BaCaCdP2 (Cmc2_1); PBEsol+D3 (remark: doubtful: it includes the strain energy of another functional's geometry); formation energy per atom -1.03 eV/atom
La3Ag2NiGa2Sn (Imm2); DFT-r2SCAN; formation energy per atom -0.52 eV/atom
LaCo2Zn2 (I4/mmm); MACE-MPA-0 (machine-learned potential); formation energy per atom -0.14 eV/atom
Mo3RhPt2 (P3m1); rMS-RPBEl (remark: doubtful: it includes the strain energy of another functional's geometry); formation energy per atom 0.03 eV/atom
WCo4 (I4/m); r²SCAN+rVV10; formation energy per atom 0.11 eV/atom
MgCdSi2As4 (Aem2); DFT-r2SCAN; formation energy per atom -0.27 eV/atom
PbB2HfO6 (R-3); LAK; formation energy per atom -2.87 eV/atom
HgScAu (P-62m); DFT (LDA) (remark: doubtful: it includes the strain energy of another functional's geometry); formation energy per atom -0.65 eV/atom